DFT results

| crystal | space group | theory | net magnetization [T] | spin polarization P at the Fermi energy [%] |
|---|---|---|---|---|
| PtRhO4 | P2/m | r2SCAN meta-GGA | 0.18 | -87 |